Calculated properties

Calculations on Rb2Al2As2O (P-1) with DFT-r2SCAN (remark: doubtful) yield a m$_{h}$* (harmonic average over directions) of 0.491 mₑ.

With DFT-HSE06, we obtain for Hf3Co4Ge2Si2 (Immm) (remark: doubtful: it includes the strain energy of another functional's geometry) an E$_{f}$ of -0.56 eV atom⁻¹.

Calculations on a (0001)-oriented Ta$_{3}$Te$_{4}$ surface (P6$_{3}$/m) (5.3 Å thick film) with DFT-r2SCAN yield an electron work function of 4.47 eV.

With DFT-PBEsol, we obtain for Mn4Si3Ge (R3) a DOS within ~0.4 eV of E$_{F}$ of 0.775 states/eV per atom, a spin polarization near E$_{F}$ of -20.52 %, a maximum spin magnetic moment on a single atom of 1.066 Bohr magnetons and a ΔH$_{mix}$ relative to MnSi (P213) and MnGe (P213) of 15.23 meV per atom.

Calculations on Al substituting for Zn (site 2 of 3) in CaMg2Zn9 (C2/m) (1 in 27) with r²SCAN+SOC yield a DOS within ~0.4 eV of E$_{F}$ of 0.264 states/eV per atom.

Calculations on a (100)-oriented YNi$_{2}$Al$_{2}$ surface (I4/mmm) (8.1 Å thick film) with optPBE-vdW yield an electron work function of 4.21 eV.

Calculations on CrRu$_{2}$ (Pnma) with r²SCAN+rVV10 yield a DOS within ~0.4 eV of E$_{F}$ of 0.824 states/eV per atom.

Calculations on SnGe$_{3}$Se$_{3}$Te (R3m) with DFT-HSE06 yield an average volume per atom of 25.5 Å³ per atom.

Calculations on the (110) surface of Rh5Pt3 (P4/mmm) (5.7 Å film) with DFT-HSE06 yield an electron work function of 5.34 eV.

With DFT-PBEsol, we obtain for a (100)-oriented MgAg$_{2}$GeTe$_{4}$ surface (I$\bar{4}$2m) (12.7 Å thick film) a calculated direct band gap of 0.431 eV.

Calculations on a (100)-oriented PtAuCuIn surface (I$\bar{4}$m2) (4.0 Å thick film) with r²SCAN+SOC yield a calculated energy gap of 0.00 eV.

Calculations on a (100)-oriented WCo$_{2}$Ni surface (I$\bar{4}$m2) (3.5 Å thick film) with optPBE-vdW yield a DOS within ~0.2 eV of E$_{F}$ of 1.734 states/eV per atom, a spin polarization near E$_{F}$ of -42.45 % and a maximum spin magnetic moment on a single atom of 1.534 Bohr magnetons.

With optPBE-vdW, we obtain for Pb substituting for Mg (site 2 of 3) in CaMg5Pt6 (Cmmm) (1 in 15) (remark: doubtful: it includes the strain energy of another functional's geometry) an energy of substitution of 1.74 eV.

Calculations on a substitutional Pb impurity at the Sn site in SrSnO$_{3}$ (Cmcm) (sublattice concentration 1/6) with DFT-HSE06 (remark: doubtful: it includes the strain energy of another functional's geometry) yield an energy of substitution of 2.73 eV.

With HSE06+D3(BJ), we obtain for a substitutional As impurity at the S site (site 5 of 5) in Hf$_{2}$Zr$_{2}$S$_{5}$Se$_{3}$ (P3m1) (sublattice concentration 1/15) (remark: doubtful: it includes the strain energy of another functional's geometry) an energy of substitution of 3.34 eV.

With r²SCAN+D4, we obtain for a (110)-oriented Rb$_{2}$TeO$_{2}$F$_{4}$ surface (C2/m) (20.7 Å thick film) an EA of 2.02 eV.